DFT results

DD-r2SCAN predicts that Nb on Hf's site next to Si on Hf's site in monoclinic HfO2 in P21/c (net spin 0 μB at charge +1 and 1 μB at charge 0) has a donor level (+/0) above Ev of 4.43 eV and a donor level (+/0) below Ec of 2.15 eV.